Simulation summary

- strontium nickel silicide SrNi2Si2 (I4/mmm), (001) plane strained biaxially by -2.4%: r2SCAN meta-GGA (remark: without LO-TO splitting) top optical phonon 373 cm-1
- Mg2CdZnS4 (R3m): r2SCAN meta-GGA (remark: without LO-TO splitting) top optical phonon 376 cm-1